tetragonal ZrSiO4 (I4_1/amd, No. 141), complex of N substituting for O and an O vacancy, charge +2, spin 1/2, about Cs symmetry, nucleus: O with 1 Si at 1.63 Å and 2 Zr at 2.15 to 2.29 Å, 2.89 Å from the atom with the most spin, mean of 2 alike / r²SCAN on HSE06 geometries / ¹⁷O CQ -2.85 MHz / net spin within the atom's Voronoi cell 0.012 electrons